Calculated properties

A freestanding sheet of ordered HfSSe₀.₅Te₀.₅ [Pm] (2 layers thick) was studied in r2SCAN+D3(BJ) (remark: doubtful), where its ionization potential equals 5.3 eV.
A neutral missing Ga atom (site 2 of 5) in ordered Ga₀.₆₂₅Al₀.₃₇₅As₀.₇₅Sb₀.₂₅ [Pm] (32-atom supercell, elemental reference states) was studied in optB88-vdW (remark: doubtful: it includes the strain energy of another functional's geometry), where its formation energy equals 2.2 eV.